Within r2SCAN meta-GGA, tetragonal ErFe₂Ge₂ [No. 139] is found to have a worst-axis ρ0λ of 20.5 ×10⁻¹⁶ Ω m² and a transport spin polarization Pt of 65 %.